{"compound": "TaZn12", "space_group": "I4/mmm", "method": "r2SCAN meta-GGA", "Fermi-level DOS including spin-orbit effects [per eV per atom]": 0.20, "SOC-corrected cohesive energy [eV/atom]": 1.91}